Simulation summary

We ran DFT (PBEsol) on ScInGaN₃ (C2/m, monoclinic) and found that its directionally averaged hole effective mass (harmonic mean) is 0.521 mₑ. When Sr₂HfZrO₆ (Pmna, orthorhombic) is calculated with DFT (PBE) (remark: doubtful), the directionally averaged hole effective mass (harmonic mean) is 2.250 mₑ. We ran DFT (PBEsol) on Ca2TiMnO6 (Fm-3m) (remark: not the ground state; doubtful) and found that its directionally averaged hole effective mass (harmonic mean) is 2.568 mₑ. We ran DFT (PBE) on ordered Ga₀.₅Al₀.₅Sb (F4̄3m, cubic) and found that its directionally averaged hole effective mass (harmonic mean) is 0.097 mₑ. When a sheet of Sc2Se2Te (+2.4% biaxial strain in its plane) is calculated with PBE+SOC, the directionally averaged hole effective mass (harmonic mean) is 0.173 mₑ, the strain energy is 9.209 meV per atom and the average in-plane stress (tensile positive) is 2.127 N/m. We ran DFT-LDA on alpha-beryllium dichloride (Ibam, orthorhombic) (+1.5% strain applied along the [001] axis) and found that its directionally averaged hole effective mass (harmonic mean) is 2.832 mₑ. We ran WC on Li₂AgF₃ (P6₃/mcm, hexagonal) (remark: doubtful) and found that its directionally averaged hole effective mass (harmonic mean) is 1.248 mₑ. When Al₄PSbAs₂ (I4̄, tetragonal) ((110) plane strained biaxially by +2.4%, remaining dimensions unchanged) is calculated with DFT (PBEsol), the directionally averaged hole effective mass (harmonic mean) is 0.218 mₑ, the strain energy is 13.43 meV per atom and the mean in-plane stress σ∥ (positive = tensile) is 3.654 GPa. When Ag₃CuI₄ (P4̄3m, cubic) is calculated with GFN1-xTB (tight binding), the directionally averaged hole effective mass (harmonic mean) is 0.710 mₑ. When ordered Sn₀.₃₇₅Si₀.₆₂₅ (Pm, monoclinic) is calculated with r2SCAN meta-GGA, the directionally averaged hole effective mass (harmonic mean) is 0.145 mₑ. We ran DFT (PBEsol) on GeSb2O6 (R3) and found that its directionally averaged hole effective mass (harmonic mean) is 2.713 mₑ, its G_Hill is 33.92 GPa, its Young's modulus (Voigt–Reuss–Hill average) is 87.58 GPa, its elastic stiffness coefficient c11 is 107.8 GPa and its elastic stiffness coefficient c12 is 68.20 GPa. When CsTlBr₃ (Fm3̄m, cubic) is calculated with r2SCAN meta-GGA, the directionally averaged hole effective mass (harmonic mean) is 0.541 mₑ. When InGaAl₂O₆ (Cm, monoclinic) is calculated with DFT (PBEsol), the directionally averaged hole effective mass (harmonic mean) is 3.229 mₑ. When GeSiN₂O (Cm, monoclinic) (-1% strain applied along the [100] axis) is calculated with DFT (PBE) (remark: doubtful), the directionally averaged hole effective mass (harmonic mean) is 3.040 mₑ. When ordered Ga₀.₅Al₀.₅As (P3m1, trigonal) is calculated with r²SCAN+D3(BJ), the directionally averaged hole effective mass (harmonic mean) is 0.195 mₑ. When CsAgP2S6 (Imm2) is calculated with mBJ (remark: doubtful), the directionally averaged hole effective mass (harmonic mean) is 2.290 mₑ.